First-principles data

Crystal & Case & Functional & Remark & NQCC C_Q for Ga-71 [MHz] \\
\hline
a-InGaZnO₄ (cooling rate 3 K/ps) & Ga atom (bonded to 4 O; 3.67 Å from the defect) at interstitial H (charge +1; as a hydroxyl; nearest metals In at 2.5 Å, In at 2.7 Å, In at 2.7 Å, Zn at 2.7 Å and Ga at 2.7 Å) & HSE06 on r²SCAN geometries & such values missed their lab check; a learned potential made the glass & 27.6 \\